Na3LiTi2Si4O14·2H2O (C2/c): theory against experiment

Density. Calculations give 2.85 g/cm³ with r2SCAN meta-GGA. Measurements give 2.824 g/cm³ (lintisite, calculated from X-ray cell) and 2.77 g/cm³ (lintisite, measured specific gravity).